DFT results

Compound  Symmetry  Case  Functional  E_vac − E_F [eV]
Zr2TiVN4  R3m  (11-20) surface, 7.7 Å film  r2SCAN  3.01